DFT (PBEsol) run on V5Cu (Cmmm) finished: lowest optical phonon at the zone centre (negative if imaginary) = 141.2 cm⁻¹
HSE06 hybrid DFT run on BaCuSn3 (I4mm), (100) plane strained biaxially by -1% finished: lowest optical phonon at the zone centre (negative if imaginary) = 61.86 cm⁻¹